Computed values

HSE gives Sn on Ga's site next to interstitial F in InGaZnO4 (P2/m) (Ga and Zn ordered in rows, charge +1, spin 1/2, about Cs symmetry, nucleus: O with 1 Ga at 1.90 Å and 2 Zn at 1.99 Å, 2.22 Å from the atom with the most spin) a principal ¹⁷O hyperfine value (smallest in size) of 5.85 MHz, a principal ¹⁷O hyperfine value (middle in size) of 6.04 MHz, a principal ¹⁷O hyperfine value (largest in size) of -210 MHz and a core-polarization part of the isotropic ¹⁷O hyperfine coupling of 62.1 MHz.